Computed values

formula; symmetry; case; functional; remark; calculated band gap E_g [eV]; lab value
Mo3Al3Co2; Pmm2; -; r2SCAN; -; 0.00; -
Pt2TaS6; C2/m; -; r2SCAN-L; -; 0.00; -
TaPtSe3Te; Cm; under biaxial strain of -1% in the (100) plane; rev-vdW-DF2; -; 0.00; -
TiMnTe4; C2/m; +1.6% biaxial strain in the (100) plane; HSE06; -; 0.00; -
In2Ga4AlP7; R3m; -; HSE06; -; 2.06; -
Zr2NbRh2; Immm; -; WC; -; 0.00; -
Pb2Sn4CdHgTe8; Fmmm; -; SOGGA; -; 0.00; -
TiCr2VC2; P63/mmc; -; PBEsol+DMFT; -; 0.00; -
IrPdNi4Ge4Si2; I4mm; under biaxial strain of +1.6% in the (100) plane; HSE06; -; 0.00; -
ScInTe2; R-3m; -; LDA (VWN); -; 0.00; -
Li2Ba2BiSb; Imma; -; MGGAC; -; 0.82; -
AgAuSiSSe2; P21; -; HSE06; doubtful: the cells may differ in a second way, such as a distortion that only some of them made, so their differences needn't come from the stated change; 2.80; -
Sn4S3Te; C2/c; -; vdW-DF-cx; -; 0.00; -
Hg4STe3; P-43m; under biaxial strain of +0.75% in the (001) plane; LDA; -; 0.00; -
MgCdAgInS4; Cm; +5.4% shear strain between [001] and [010]; HSEsol; -; 1.42; -
hexagonal La2O3; -; shear strain of +4.5% between the [1-100] and [0001] directions; DD-r2SCANH; -; 6.01; unstrained La2O3 (P-3m1): band gap = 6.0 eV (approximate)
AgAsF4; Pmn21; on the lattice of AgSbF4; HSE06@PBE; -; 3.89; -
V3Ag2; I4/mmm; -; PBEsol; -; 0.00; -
LuGeSi; Cmcm; -; LDA+U; -; 0.00; -
Ca2HfTiO6; I4/m; +0.8% axial strain in the [100] direction; vdW-DF2; -; 2.78; -
PtNi9; P-6m2; no spin; r2SCAN; -; 0.00; -
AsOF; P21; -; HISS; -; 5.53; -
MnWCr10; P-1; -; HISS; -; 0.00; -
Sr2Ga2Bi; Cmmm; under biaxial strain of +1% in the (001) plane; HSE06; -; 0.00; -